According to DFT (r2SCAN), a Ga atom (bonded to 4 O; 3.27 Å from the defect) at interstitial H (charge +1; as a hydroxyl; nearest metals Ga at 2.5 Å, In at 2.6 Å, Zn at 2.7 Å, Ga at 2.9 Å and Ga at 3.3 Å) in a-InGaZnO (In:Ga:Zn = 1:3:2) (remark: such values missed their lab check; a learned potential made the glass) has a quadrupole interaction constant C_Q of the ⁷¹Ga nucleus of 17.4 MHz and a ηQ of 0.45.